First-principles data

Compound; Space group; Case; Theory; Remark; Result
aluminum antimonide (AlSb); P4₂/mnm; -; DFT (PBEsol); -; lowest ω_opt(Γ) (< 0 if imaginary) 11.61 1/cm
NbIrIn; P-62m; -; DFT (PBEsol); -; "lowest ω_opt(Γ) (< 0 if imaginary) 75.47 1/cm; phonon-limited in-plane resistivity ρ_ab at room temperature 63.61 μΩ-cm; phonon-limited resistivity along the c axis at room temperature 37.53 μΩ-cm; λ_ep 0.445; average distance an electron travels between collisions at room temperature 5.610 nm"
Ag₂RbCl₃; Immm; -; SevenNet-l3i5 (machine-learned potential); -; lowest ω_opt(Γ) (< 0 if imaginary) 21.96 1/cm
SnSc₂Si₃O₁₁; P1; -; SevenNet-l3i5+D3(BJ) (machine-learned potential); -; lowest ω_opt(Γ) (< 0 if imaginary) 58.49 1/cm
silver indium selenide (AgInSe₂); R-3m; +0.75% uniaxial strain along [1-100]; DFT (PBEsol); -; lowest ω_opt(Γ) (< 0 if imaginary) 46.93 1/cm
Y₄AsP₂Se; P2/m; +1.5% biaxial strain in the (001) plane, other dimensions held; r2SCAN meta-GGA; -; lowest ω_opt(Γ) (< 0 if imaginary) 102.6 1/cm
CoV; Cmmm; -; SevenNet-l3i5 (machine-learned potential); doubtful: it relaxed to a cell whose proportions differ from the given one's by over 8%; lowest ω_opt(Γ) (< 0 if imaginary) 123.8 1/cm
RhRuBa₂Ge₂; P-4m2; -1% uniaxial strain along [100]; DFT (PBEsol); -; lowest ω_opt(Γ) (< 0 if imaginary) 71.41 1/cm
Zn₃Mg₂S₂Se₃; R3m; -; DFT (PBEsol); -; lowest ω_opt(Γ) (< 0 if imaginary) 31.66 1/cm
In2PSb; C2/m; -; r2SCAN meta-GGA; -; lowest ω_opt(Γ) (< 0 if imaginary) 76.66 1/cm
Ca₂NaSbO; P4/mmm; -; DFT-LDA; -; lowest ω_opt(Γ) (< 0 if imaginary) 127.8 1/cm
GaZn₂Y₃; P4/mmm; -; GAM; -; lowest ω_opt(Γ) (< 0 if imaginary) 93.54 1/cm